Simulation summary

formula	space group	case	method	remark	result	measured
RbAu	F-43m	-	r²SCAN+rVV10	-	density 4.14 g/cm³; energy above competing phases 313 meV/atom; cohesive energy 2.27 eV/atom	RbAu (CsCl type, Pm-3m): density = 6.78 g/cm³
CuBiOTe	P4/nmm	(103)-oriented surface	DFT-r2SCAN	-	surface energy 0.4 J/m²	-
Y3TcO7	C2221	-	DFT-HSE06	-	calculated band gap 2.0 eV	-
La2SnO	P3121	(01-12) surface	DFT-r2SCAN	-	surface energy 0.8 J/m²	-
Cd3MgSb8Si2Br16	P3m1	H interstitial	r²SCAN+rVV10, against HSE06's band edges	-	defect's donor level, below the conduction-band bottom 1.00 eV; defect's acceptor level, above the valence-band top 0.41 eV; defect's deepest level, from the nearer band edge 0.41 eV; formation energy of interstitial H⁺ at the valence-band top 1.32 eV	-
AlSi2B4O5N4(OH)	P1	-	DFT-r2SCAN	-	density 2.55 g/cm³; energy above competing phases 17 meV/atom; cohesive energy 6.40 eV/atom	-
TlTa36Si17C18	P-6m2	-	DFT-r2SCAN	-	volume 14 Å³ per atom	-
BaSiP2	C2/c	P vacancy defect	a hydrogen-like model (on r²SCAN's band mass)	a hydrogen-like estimate	defect's donor level by HSE06, below the conduction-band bottom 0.01 eV	-
delafossite CuYO2	R-3m	-	DFT-r2SCAN	-	distance from the electrons' edge to the other spin's 0.00 eV; electrons' distance to the next band at their edge 1.75 eV; holes' least distance to the next band, among the states near their edge 0.19 eV; hole mass in the lightest direction 2.34 mₑ; hole mass in the heaviest direction 12.14 mₑ; distance from the holes' edge to the other spin's 0.00 eV	-
Mg20Sb13	C2/m	-	r²SCAN+rVV10	the magnetic order is undecided	magnetic moment 0.0 μB per atom	-
RhHf3B5	Cmcm	-	DFT-r2SCAN	-	formation energy -1.0 eV per atom	-
Au2Gd5Cs2As5	I4/mmm	-	DFT-r2SCAN	-	density 7.40 g/cm³; energy above competing phases 156 meV/atom; cohesive energy 4.24 eV/atom; states at Fermi level 0.03 per eV per atom	-
Ac3N2	R-3m	-	r²SCAN+rVV10	-	formation energy -1.1 eV per atom	-
TiGeVO6	P42nm	-	r²SCAN+U	-	volume 10 Å³ per atom	-
Pd2CsTe3	R-3m	elements: metals	r²SCAN+rVV10	-	energy of the cheapest swap of two unlike atoms 2.55 eV	-
Al4Ge3O12	P21212	-	DFT-HSE06	-	calculated band gap 5.3 eV	-
LaBa3Sb2	Immm	-	r²SCAN+rVV10	-	density 5.44 g/cm³; energy above competing phases 67 meV/atom; cohesive energy 3.79 eV/atom; states at Fermi level 0.30 per eV per atom	-
Hf2GeTeS4	P3m1	-	DFT-HSE06	-	calculated least direct gap 0.90 eV; density 5.02 g/cm³	-
Sc3CsS5	P21/m	-	r²SCAN+rVV10	-	volume 24 Å³ per atom	-
MgZr7C4Bi2H4	R-3m	-	DFT-r2SCAN	-	density 6.89 g/cm³; cohesive energy 5.55 eV/atom; states at Fermi level 0.245 per eV per atom	-
TaAgO3	R-3c	(10-11)-oriented surface	DFT-r2SCAN	may be polar	surface energy 1.4 J/m²	-
Lu5Se6S2	P4332	(100)-oriented surface	r²SCAN+rVV10	-	surface energy 0.5 J/m²	-
TaDyCa2O6	R3	-	DFT-r2SCAN	-	formation energy -3.5 eV per atom	-
AlTi4C3	P63/mmc	-	DFT-r2SCAN	-	density 4.39 g/cm³; cohesive energy 6.55 eV/atom; states at Fermi level 0.233 per eV per atom	-
Ba19Se21	P-1	-	r²SCAN+rVV10	-	bulk modulus 37 GPa	-
Gd6O(CO3)6(OH)4	P3	-	DFT-r2SCAN	-	density 5.62 g/cm³; energy above competing phases 36 meV/atom; cohesive energy 6.07 eV/atom	-
K5Tl3O	Immm	-	r²SCAN+rVV10	-	density 4.63 g/cm³; energy above competing phases -13 meV/atom; cohesive energy 2.14 eV/atom	-
LiMgScNb6O11	P21/m	(001) surface	DFT-r2SCAN	may be polar	surface energy 1.7 J/m²	-
ScBiO4	Cmmm	(010)-oriented surface	r²SCAN+rVV10	-	semilocal ionisation energy 7.76 eV; semilocal electron affinity 6.99 eV	-
PbCaGeO4	Pnma	-	DFT-PBEsol	-	volume 16 Å³ per atom	-
Gd2MgHfO6	Ibca	-	DFT-r2SCAN	-	magnetic moment 0.0 μB per atom	-
Ta5B2C4	P-6m2	-	DFT-r2SCAN	-	formation energy -0.7 eV per atom	-